Simulation summary

We ran ωB97M-V/SMD//B3LYP-D4 with no outer waters on the aqueous conversion of [Co(C2H8N2)3]²⁺ (octahedral, quartet, ligand bound by 6 amine N) to [Co(C2H8N2)3(H2O)]²⁺ (octahedral, quartet, ligand bound by 5 amine N) (balanced by liquid water; ligand, in any protonation state: ethylenediamine) (remark: not checked against measurements) and found that its standard Gibbs energy change at 25 °C is 32.0 kJ/mol.